Computed values

Crystal, Space group, System, Method, Remark, Result
rhombohedral BiGd₃MnO₁₄Ti₃, R3̄m, -, HSE06 hybrid DFT, -, computed band gap 3.11 eV
(C2H6)(CH4)(HCl)2(PCl2F), P-1, (20-1) surface, r²SCAN+rVV10, perhaps lowered by a distortion, surface energy 0.08 J/m2
orthorhombic AgInMg₂S₄, Cmmm, -, r2SCAN meta-GGA, -, density 4.39 g/cm³; energy above competing phases 46 meV/atom; cohesive energy 3.64 eV/atom
tetragonal GaGe₂Hf₄Ni₄Sb, I4̄2m, -, r2SCAN meta-GGA, -, formation energy -0.75 eV/atom
Zr7MnCo12ZnInSn6, Imm2, -, r2SCAN meta-GGA, the magnetic order is undecided, net magnetic moment 0.00 μB/atom
monoclinic AlAs₄CdGaSi, Pc, -, r²SCANh, -, "electronic permittivity 9.61; lowest optical vibration at Γ 52 cm⁻¹; highest vibration at Γ, with the longitudinal shift 416 cm⁻¹"
trigonal CdCl₂O₈, P3̄m1, -, HSE06 hybrid DFT, -, mean hole mass within the layers in HSE06 7.70 mₑ
monoclinic CuMg₅O₆, C2/m, -, r²SCAN+U, -, bulk modulus 167 GPa